ThCr2Si2-type LaPd2As2, +2% equibiaxial strain in (001), other strain components zero / DFT (LDA) / density of states within about 0.2 eV of the Fermi level 0.329 states/eV per atom / energy relative to the unstrained cell 11.66 meV/atom / mean in-plane stress, positive in tension 4.740 GPa
CoPd3Ge2Si2 in Pm, no. 6, external pressure of 9 GPa / LDA (VWN) / density of states within about 0.2 eV of the Fermi level 0.286 states/eV per atom